First-principles data

formula, symmetry, theory, remark, formation enthalpy [eV atom⁻¹]
AgCrTe2, R-3m, HSE06, doubtful: it includes the strain energy of another functional's geometry, -0.36
Fr2NaAsBr6, Fm-3m, r2SCAN+D3(BJ)+SOC, doubtful: it includes the strain energy of another functional's geometry, -1.56
Ti2Ag3AuGa2, P4mm, r2SCAN, -, -0.06
Y2HfN3, P-3m1, r2SCAN, -, -1.98